Calculated properties

Formula, System, Method, Remark, Electron energy at the ionization cross section maximum [eV]
gaseous Al(acac), name: (acetylacetonato)aluminium, binary-encounter-Bethe (BEB) theory on G0W0 levels//ωB97X-D3(BJ), not checked against measurements, 72
gaseous SnMeI, name: iodo(methyl)tin, binary-encounter-Bethe (BEB) theory on G0W0 levels//ωB97X-D3(BJ), not checked against measurements, 54
gaseous AlMe(OMe)2, name: dimethoxo(methyl)aluminium, binary-encounter-Bethe (BEB) theory on G0W0 levels//ωB97X-D3(BJ), not checked against measurements, 77
gaseous P(NEtMe)2(OH), name: bis(ethylmethylamino)(hydroxy)phosphine, binary-encounter-Bethe (BEB) theory on G0W0 levels//ωB97X-D3(BJ), not checked against measurements, 74
gaseous SiH2(thf), name: dihydrido(tetrahydrofuran)silicon, binary-encounter-Bethe (BEB) theory on G0W0 levels//ωB97X-D3(BJ), not checked against measurements, 68